Ga7BAs8 in Pm / PBEsol / volume 21.3 Å³ per atom
magnesium zinc oxide MgZn2O3 in P3m1, P3m1 order with 33% unlike pairs / PBEsol / volume 11.9 Å³ per atom
Bi2InSbTe6, sheet / r2SCAN+D3(BJ) (remark: doubtful: it includes the strain energy of another functional's geometry) / energy of formation -0.19 eV per atom
barium zirconium titanium oxide Ba3ZrTi2O9 in Amm2 / HSE06 / theoretical band gap 3.71 eV